Task: estimate the BEEF-vdW result for IrPt2 [P-3m1] (remark: without LO-TO splitting).
Answer: highest-frequency Γ mode without LO–TO splitting 161 1/cm

Task: estimate the WC result for Cu3Si [I4/mmm].
Answer: density of electronic states g(E) within roughly 0.2 eV on either side of the Fermi level 0.241 states/eV per atom and average electron speed at the Fermi level 8.822 10⁵ m/s

Q: What does EAM (force field) give for PtCu3Ag2 [P-3m1]?
A: The bulk modulus B0 is 122 GPa.

Q: What does GGA-PBEsol give for Zr3NbN2 [Amm2]?
A: The density of electronic states g(E) within roughly 0.2 eV on either side of the Fermi level is 0.423 states/eV per atom, the directionally averaged bare plasma frequency is 3.773 eV and the bulk resistivity × MFP, directional mean is 16.55 10⁻¹⁶ Ω m².